bare m-HfO2(-111) surface with HF added (3.1 per nm²), recoil ejection of HfF from the surface, single trajectory, 25.49 eV kick to the whole HfF group along the outward normal (5 Hf-O surface bonds, Hf 2.23 Å below the topmost atom), 1.31 nm² cell at 0 K, fragment taken as the kicked atoms with the ligands they carried, less any lost on the way | r2SCAN molecular dynamics | force pulling the departing fragment back (at 10.3 fs): 5.11 eV/Å | force pulling the departing fragment back (at 22.3 fs): 6.58 eV/Å | force pulling the departing fragment back (at 32.8 fs): 7.42 eV/Å | force pulling the departing fragment back (at 46.3 fs): 7.91 eV/Å | force pulling the departing fragment back (at 61.3 fs): 6.47 eV/Å | force pulling the departing fragment back (at 77.8 fs): 3.60 eV/Å